| compound | space group | system | theory | near-Fermi-level density of states (DOS, window half-width ≈ 0.2 eV) [states/eV per atom] |
|---|---|---|---|---|
| Hf2ZrMoN4 | P3m1 | at 5 GPa | PBE | 0.398 |